Simulation summary

Compound	Space group	Case	Theory	Formation energy [eV/atom]
Mg3Au2Al5	P21/m	-	r²SCAN	-0.26
NiCuAuSe	Cmcm	-	r²SCAN+rVV10	0.00
ZrV2O6	Pbca	-	r²SCAN+U	-2.89
Zn3BN3	Pnma	-	r²SCAN	-0.35
Sr2YSnN3	Pnma	-	r²SCAN	-1.00
Re3C	Pnma	spin-restricted	r²SCAN	0.21
Bi2GaSnTe6	Cm	-	r²SCAN+rVV10	-0.21
Mg5Be7As8	P2_1/m	-	r²SCAN+rVV10	-0.47
LaCmAu2	Pmn2_1	-	r²SCAN	-0.85
Ti2Ni3Bi3	P2_1/m	-	r²SCAN+rVV10	-0.22
Ti2Zn3Si	P6_3/mmc	-	r²SCAN	-0.34
Au2SbI	C2/m	-	r²SCAN	-0.08
LaYMgO4	P2_1/m	-	r²SCAN+rVV10	-3.55
La2Mn3ZnGe4	P-4m2	-	r²SCAN	-0.63
Ba2MnTaO6	I4/mmm	-	r²SCAN+U	-3.08
Ag5Co3F14	R-3m	-	r²SCAN	-1.75